GaHfNi (P-62m, no. 189), -3% biaxial strain in the (0001) plane by DFT-PBEsol => atomic volume 14.9 Å^3/atom
Cu<sub>3</sub>NiRu (Imm2, no. 44), +2.25% shear strain between [010] and [100] by optB88-vdW => density of states N(E) averaged over approximately E<sub>F</sub> ± 0.2 eV 0.896 states/eV per atom